Fe<sub>2</sub>O(BO<sub>3</sub>) (Pmc2<sub>1</sub>) was studied in r2SCAN+U, where its magnetization M equals 0.00 μ_B/atom.